Simulation summary

| Compound | Symmetry | Method | Largest site-resolved magnetic moment [μB] | Magnetisation μ0M [T] | abs((N_↑ − N_↓)/(N_↑ + N_↓)) at EF [%] | Energy advantage of parallel spin alignment over the best alternative arrangement [meV per magnetic atom] |
|---|---|---|---|---|---|---|
| Ti4Ta7Mn | P4/mmm | PBEsol | 1.41 | 0.00 | 0.00 | -15 |